First-principles data

compound & space group & case & theory & remark & result & experimental value \\
\hline
Cu2HgSnTe2Se2 & C2 & N on Se's site, in the growth that favours it most & r²SCAN+rVV10 with HSE06 band edges & - & formation energy with Fermi level at valence band top (charge 0) 3.09 eV; formation energy with Fermi level at valence band top (charge -1) 3.13 eV & - \\
Li2Ti6O13 & C2/m & C on O's site, site 4i at 0.3 0 0.57 & r²SCAN with HSE06 band edges & further charges may be stable & transition level above valence band (+4/-2) 3.13 eV; transition level below conduction band (+4/-2) 1.50 eV & - \\
ZnNi2O3(O2) & C2/m & (001) surface, ending in NiO over O & r2SCAN meta-GGA & - & outer atoms move out from slab middle (Ni) -0.09 Å; outer atoms move out from slab middle (O) -0.02 Å & - \\
ScNiSn & P-62m, #189 & (11-21) face, Ni termination above Sn and, on the other side, 2 Ni termination above 2 Sc & r2SCAN meta-GGA & - & mean surface energy 1.21 J/m²; mean tensile surface stress averaged over directions 1.4 N/m & - \\
CuPt-ordered GaAlAs2 & - & neutral Ga monovacancy (VGa), Ga-rich conditions & r2SCAN meta-GGA & - & formation energy 4.09 eV & - \\
Na4MgTeO6 & C2, #5 & O monovacancy (VO), on the 4c site with fractional coordinates (0.23, 0.48, 0.3) & r²SCAN with HSE06 band edges & further charges may be stable & unpaired electrons (charge +2) 0.00; unpaired electrons (charge +1) 1; unpaired electrons (charge 0) 0.00 & - \\
Ca4SiN4 & P2_1/c, #14 & (001) face, Ca termination above N, from the bulk band edges & HSE06 hybrid DFT & - & electron affinity -0.20 eV & - \\
calcium ferrite-type MgAl2O4 & Pnma & interstitial Al & HSE06 hybrid DFT & further charges may be stable & transition level above valence band (+3/+2) 4.71 eV; transition level below conduction band (+3/+2) 2.42 eV; transition level above valence band (+2/+1) 5.63 eV; transition level below conduction band (+2/+1) 1.50 eV; transition level above valence band (+1/0) 7.11 eV; transition level below conduction band (+1/0) 0.03 eV & - \\
B11 TiAu & - & (101) face, Ti termination above Au & r2SCAN meta-GGA & - & outer atoms move out from slab middle (Ti) -0.32 Å & - \\
WMoSe4 & P-6m2, #187 & Re dopant on a Mo site (ReMo) & DD-RSH-CAM & - & transition level above valence band (+1/0) 0.88 eV; transition level below conduction band (+1/0) 0.53 eV & - \\
2H-copper scandium oxide & - & Sc-on-Cu antisite defect (ScCu) & r²SCAN with HSE06 band edges & further charges may be stable & zero phonon line (hole capture at charge +1) 2.03 eV; relaxation energy (hole capture at charge +1) 0.47 eV; mean phonon energy (hole capture at charge +1) 68 meV; lower bound on the Huang Rhys factor (hole capture at charge +1) 6.9; classical barrier to nonradiative capture (hole capture at charge +1) 1.31 eV; emission peak if radiative (hole capture at charge +1) 1.56 eV & - \\
Pr(SO4)Cl & P2_1/c, #14 & (100) face, half a plane of O termination above SO & r2SCAN meta-GGA & 4f levels left out & filled surface states above valence top 0.14 eV; tensile surface stress averaged over directions 0.7 N/m & - \\
Ca6As3P & P21/c & (001) surface, ending in half a plane of Ca2As2 over 2 Ca, AsP, 2 Ca and Ca2As2, from the bulk band edges & r²SCAN+rVV10 & - & electron affinity 2.13 eV & - \\
Hf2RuPdBi2 & I-42d & Te on Bi's site & r²SCAN with HSE06 band edges & further charges may be stable & transition level above valence band (+1/0) 0.55 eV; transition level below conduction band (+1/0) 0.00 eV & - \\
cubic trihafnium tetranitride & I-43d, #220 & Hf–N antisite pair, charge: 0 & r2SCAN meta-GGA & ends as another defect, in which an exchanged atom lies far from the site that it was given & energy to exchange two nearby atoms 16.36 eV & - \\
Mg3Nb2O8 & C2/m, #12 & (110) face, half a plane of Mg termination above O, O, Mg and Nb & r2SCAN meta-GGA & - & filled surface states above valence top 0.11 eV; empty surface states below conduction bottom 0.64 eV; tensile surface stress averaged over directions -0.2 N/m & - \\
PZT 25/75 & I4mm, #107 & Pb-on-Zr antisite defect (PbZr) & HSE06 hybrid DFT & - & transition level above valence band (0/-2) 1.92 eV; transition level below conduction band (0/-2) 1.41 eV & - \\
MgZnSe2 & Pmn2_1, #31 & (122) face, MgZnSe2 termination above MgZnSe2, from the bulk band edges & HSE06 hybrid DFT & - & electron affinity 3.49 eV & - \\
Ba5Nb2O9(O2) & C2/c, #15 & (11-1) face, O termination above Ba3O4, from the bulk band edges & HSE06 hybrid DFT & - & ionization potential 4.30 eV & - \\
minrecordite (CaZn(CO3)2) & - & O monovacancy (VO), Δμ at the growth limit of lowest defect ΔHf & r²SCAN with HSE06 band edges & - & formation energy with Fermi level at valence band top (charge +2) -2.33 eV; formation energy with Fermi level at valence band top (charge +1) 0.00 eV; formation energy with Fermi level at valence band top (charge 0) 2.39 eV; formation energy with Fermi level at valence band top (charge -1) 7.41 eV; formation energy with Fermi level at valence band top (charge -2) 13.48 eV & - \\
carbon & Fd-3m, #227 & (110) face, C termination above C, from the bulk band edges & r2SCAN meta-GGA & - & ionization potential 6.40 eV & C (diamond, Fd-3m): ionisation energy 6.02 eV (single crystal, photoelectric threshold, type IIb, photoemission) \\
DyZn12 & I4/mmm, #139 & (110) face, 2 Zn termination above 2 Zn and 2 Zn & r2SCAN meta-GGA & - & work function 4.64 eV & - \\
Ba3Ti2O7 & Fmm2, #42 & (250) face, BaO2 (out of Ba3Ti2O7) termination above BaTiO2 (out of Ba3Ti2O7), Ba2TiO5 (out of Ba3Ti2O7), Ba2Ti2O5 (out of Ba3Ti2O7) and Ba3Ti2O7 & r2SCAN meta-GGA & - & outer atoms move out from slab middle (Ba) -0.07 Å & - \\
InAlSb2 & P-4m2, #115 & O dopant on a Sb site (OSb), Δμ at the growth limit of lowest defect ΔHf & r²SCAN+rVV10 with HSE06 band edges & - & formation energy with Fermi level in mid gap 2.72 eV & - \\
zinc-blende indium monophosphide & - & Hf interstitial migration, q=+4 & r2SCAN meta-GGA & - & migration barrier (in all three dimensions) 2.47 eV & - \\
RbPbIO6 & P6_322, #182 & (10-12) face, O termination above O, from the bulk band edges & r2SCAN meta-GGA & - & ionization potential 7.20 eV & - \\
WCoP & Pnma, #62 & isolated Si impurity & r2SCAN meta-GGA & it replaces P & heat of solution at saturation 0.27 eV; change of volume 1.0 Å³ per solute atom & - \\
Zn2PN3 & Cmc2_1, #36 & (010) face, N termination above Zn2P & r2SCAN meta-GGA & - & outer atoms move out from slab middle (N) -0.12 Å & - \\
LuCo3B2 & P6/mmm, #191 & (11-20) face, LuCoB2 termination above 2 Co & r2SCAN meta-GGA & - & work function 3.41 eV & - \\
W(S1−xTex)2 (x = 0.1365) & R3m, #160 & random substitutional alloy & r²SCAN+rVV10 & - & volume 19.6 Å³ per atom & - \\
yttrium oxide carbodiimide & P6_3/mmc, #194 & (10-11) face, O termination above N, from the bulk band edges & r2SCAN meta-GGA & - & electron affinity 2.26 eV & - \\
La3Ir0.25Nb0.75O7 & Cmcm, #63 & random substitutional alloy & r2SCAN meta-GGA & - & mean nearest neighbour distances (Ir–O) 1.98 Å; mean nearest neighbour distances (Nb–O) 2.00 Å & - \\